First-principles data

Crystal	Symmetry	System	Theory	Remark	Result
neutral Si atom interacting with a neutral Tc atom in vacuum	-	lowest-lying state found, classical elastic scattering, repulsive part of the interaction, vs. relative kinetic energy	scalar-relativistic ωB97M-V	not checked against measurements	σMT(E = 100 eV) 3.67 Å²; σMT(E = 300 eV) 2.24 Å²; σMT(E = 1000 eV) 1.11 Å²; σMT(E = 3000 eV) 0.532 Å²
F-doped amorphous In-Ga-O (one F_O, In:Ga = 1:5)	-	charge -1, as a fluoride ion, with two electrons trapped near it, with F bonded to Ga at 1.90 Å, Ga at 2.07 Å, Ga at 2.17 Å	r²SCAN	a learned potential made the glass	highest defect-mode frequency in the harmonic, fixed-host approximation 434 cm^-1; q_Bader of that F -0.80 e
α-quartz SiO₂	#154	interstitial C atom (Cᵢ), most stable configuration of each charge state	HSE	not checked against measurements	hydrostatic strain-induced shift in formation energy for charge state q = -2 at ΔV/V = -1.5%, with EF at the valence band maximum 17 meV; hydrostatic strain-induced shift in formation energy for charge state q = -2 at ΔV/V = +1.5%, with EF at the valence band maximum -15 meV; change in defect formation energy at -2% biaxial strain in the (001) plane for charge state -2, with the Fermi level at the VBM 128 meV; change in defect formation energy at +2% biaxial strain in the (001) plane for charge state -2, with the Fermi level at the VBM -113 meV; ΔE_form (-1% strain, uniaxial stress ∥ [100], q = -2, EF at VBM, most stable orientation) 1 meV; ΔE_form (+1% strain, uniaxial stress ∥ [100], q = -2, EF at VBM, most stable orientation) -90 meV
amorphous InGaZnO4 of low density (5.53 g/cm³)	-	In atom (bonded to 5 O; to 6 O without the defect; 3.66 Å from the defect) at an O vacancy holding two H (charge 0; as two H on metals; the missing O was bonded to 2 In and 2 Zn; nearest metals In at 2.0 Å, Zn at 2.2 Å, In at 2.3 Å, Zn at 2.5 Å and Zn at 3.5 Å)	r²SCAN	such values missed their lab check, which had only other elements; a learned potential made the glass	nuclear quadrupole interaction constant C_Q(¹¹⁵In) -286 MHz; asymmetry parameter of the nuclear quadrupole interaction 0.84
SiCl₂OCH(CH₂N(CH₃)₂)(CH₃)* → SiClOCH(CH₂N(CH₃)₂)(CH₃)* + Cl* on the Ni-terminated δ-Ni₂Si(100) surface (b < a < c)	-	-	RPBE//rev-vdW-DF2	-	ETS − EIS, with the adsorbed reactant as initial state 0.23 eV
tetragonal P42/nmc HfO₂ with Si substituting 6.25% of the cations	-	0% biaxial strain relative to the polar phase's (111) plane, lowest-energy orientation for this phase, one Hf₃₀Si₂O₆₄ SQS cell	r²SCAN+rVV10	the tetragonal cell is distorted, and is tetragonal only on average	mean Z* of Si 3.90 e; mean Z* of Hf 5.19 e; mean Z* of O -2.55 e
the gas-phase dissociative ionization e⁻ + TiCpH → TiH + Cp⁺ + 2 e⁻	-	-	CCSD(T)//ωB97X-D3(BJ)	not checked against measurements	0 K thermochemical limit for the reaction 13.09 eV
amorphous indium zinc oxide with an atomic In:Zn ratio of 2:1	-	H atom (of a hydroxyl; nearest O at 0.980 and 1.87 Å; its O has Zn at 2.08 Å (which has 5 O), In at 2.24 Å (5 O), Zn at 2.26 Å (5 O)) at interstitial H (charge -1; as a hydroxyl; nearest metals Zn at 2.5 Å, Zn at 2.6 Å, In at 2.6 Å, In at 2.6 Å and In at 2.8 Å)	LAK on r²SCAN geometries	such values missed their lab check, which had only other elements; a learned potential made the glass; it may ionize in a larger cell; metals trap two of the electrons, and in HSE06 such forms are almost never as stable as charge +1; includes a lasting rearrangement of the glass	²H NMR quadrupolar coupling parameter C_Q 0.247 MHz; asymmetry parameter of the nuclear quadrupole interaction 0.05